First-principles data

According to DFT-HSE06, a defect pair of Li substituting for Ga and O substituting for N (LiGa–ON) in gallium mononitride (GaN) (q = 0, S = 1/2, approximate Cs symmetry) has a sum of Ga atomic spin populations of -0.02 electrons, a sum of Li atomic spin populations of 0.02 electrons, a sum of N atomic spin populations of 1.00 electrons and a sum of O atomic spin populations of 0.00 electrons.
According to DFT-HSE06, Ru substituting for Ga (RuGa) in gallium monophosphide (GaP) (-1 charge state, spin-1, near-C_3v symmetry) (remark: the ground state is unsure) has a sum of Ga atomic spin populations of 0.30 electrons, a sum of P atomic spin populations of 0.56 electrons and a sum of Ru atomic spin populations of 1.14 electrons.